Computed values

[r2SCAN, with independent particles] NpPd8 in I4/mmm: film's extinction coefficient k at 193 nm = 1.88, film's refractive index n at 193 nm = 1.09, thickness for an optical density of 3 at 193 nm = 60 nm
[r2SCAN, with independent particles] cubic Cr-Ru compound Cr2Ru in No. 227: film's extinction coefficient k at 193 nm = 2.84, film's refractive index n at 193 nm = 0.76, thickness for an optical density of 3 at 193 nm = 40 nm
[r2SCAN with the gap of HSE06, with independent particles] LiLa2IrO6 in P21/c: film's extinction coefficient k at 193 nm = 0.28, film's refractive index n at 193 nm = 2.63
[r2SCAN, with independent particles] Mg2Rh3Al in Cmmm: film's extinction coefficient k at 193 nm = 1.46, film's refractive index n at 193 nm = 1.45
[r2SCAN with the gap of HSE06, with independent particles] cubic zirconium tin oxide Zr3SnO8 in No. 215: film's extinction coefficient k at 193 nm = 0.47, film's refractive index n at 193 nm = 3.02
[r2SCAN, with independent particles] ScSiH in Cmcm: film's extinction coefficient k at 193 nm = 2.38, film's refractive index n at 193 nm = 1.43
[r2SCAN, with independent particles] cubic perovskite SrNiO3: film's extinction coefficient k at 193 nm = 0.34, film's refractive index n at 193 nm = 1.21
[r2SCAN+U with the gap of HSE06, with independent particles] triclinic radium vanadium oxide RaV13O18 in No. 1: film's extinction coefficient k at 193 nm = 0.38, film's refractive index n at 193 nm = 2.24
[r2SCAN with the gap of HSE06, with independent particles] orthorhombic magnesium molybdenum nitride Mg3MoN4 in No. 31: film's extinction coefficient k at 193 nm = 1.15, film's refractive index n at 193 nm = 2.72
[r2SCAN, with independent particles] tetragonal B2 Nb2 Ru5 Si1 in No. 127: film's extinction coefficient k at 193 nm = 2.42, film's refractive index n at 193 nm = 1.85, thickness for an optical density of 3 at 193 nm = 44 nm
[r2SCAN, with independent particles] ZrSi2-type TiGe2: film's extinction coefficient k at 193 nm = 3.01, film's refractive index n at 193 nm = 1.32, thickness for an optical density of 3 at 193 nm = 36 nm
[r2SCAN, with independent particles] orthorhombic La-Rh-Ga compound LaRhGa2 in No. 65: film's extinction coefficient k at 193 nm = 2.05, film's refractive index n at 193 nm = 1.56, thickness for an optical density of 3 at 193 nm = 53 nm